[r2SCAN] rhombohedral ZnRe3Zr2 [R-3m], (10-17) facet: specific surface energy = 2.6 J m-2
[r2SCAN] tetragonal MnMo3 [P4/mmm], (001) facet: specific surface energy = 2.4 J m-2